Computed values

SnGe5C6 (space group P31m) by PBEsol → calculated density 6.142 g cm⁻³, average nearest-neighbour interatomic distance 1.988 Å, a 5.670 Å, unit-cell edge length c 5.378 Å, mean Sn–neighbor distance (4 nearest neighbors) 2.148 Å, mean Ge–neighbor distance (4 nearest neighbors) 1.983 Å